Formula  Symmetry  System  Theory  Lowest optical phonon at the zone centre (negative if imaginary) [cm⁻¹]
ScGeInTe4  I-4m2  -  PET-MAD-S 1.6 (machine-learned potential)  -112.9
neodymium iron cobalt germanide NdFeCoGe2  I-4m2  -  SevenNet-l3i5 (machine-learned potential)  115.9
tantalum iodide Ta2I  C2/m  -  PBEsol  38.19
CdZn3O4  P3m1  +4.5% uniaxial strain along [0001]  PET-OMAD-S+D3(BJ) (machine-learned potential)  43.28
zinc indium germanide ZnInGe  F-43m  -  PET-OMAD-S (machine-learned potential)  83.43
WO3  P4/nmm  +3% uniaxial strain along [110]  PET-MAD-S 1.6 (machine-learned potential)  -289.6
Pb3C2Ge  I-4m2  -  PET-OMAD-S (machine-learned potential)  44.31
YGe2TaO8  I-4m2  -  MACE-MPA-0 (machine-learned potential)  98.10